## BAs (space group F-43m), sheared along [-1-12] on (111), cell otherwise free to relax
HSE06 on r2SCAN geometries results
remark: on a coarse k-mesh that may miss the band edges
energy gap E_g at the strain of maximum r2SCAN stress: 0.00 eV

## (-111) face of bare monoclinic HfO2, ordered monolayer of the sulfonic acid C8H18O3S (R-SO3H → RSO3* + H*, R = octyl, H* on a surface anion), 2.29 molecules per square nanometre, with 1 in the computational cell
rev-vdW-DF2 results
remark: this kind of calculation missed its lab check
molecular layer thickness, taken as the vertical distance from the uncoated surface's top atom to the layer's top atom, H not counted: 6.0 angstrom